Simulation summary

Calculations on Ag3Cu8AuO6 (space group P-1) with strained cells' levels (r2SCAN, without spin-orbit coupling) yield an electron DP constant of 4.2 eV. Calculations on orthorhombic cesium indium antimonide CsInSb₄ (space group Pnma, No. 62) (temperature: 300, bands: hse06, carriers: electrons, doping: 19) with strained cells' levels (r2SCAN, without spin-orbit coupling) yield an electron DP constant of 3.5 eV. With strained cells' levels (r2SCAN, without spin-orbit coupling), we obtain for Sn3TeSe2 (space group Pnma) (temperature: 600, bands: hse06, carriers: electrons, doping: 19) an electron DP constant of 4.5 eV. Calculations on tetragonal AgGaAl₂Sb₂Te₂ (space group P4̄m2, No. 115) (temperature: 900, bands: hse06, carriers: electrons, doping: 19) with strained cells' levels (r2SCAN, without spin-orbit coupling) yield an electron DP constant of 4.3 eV.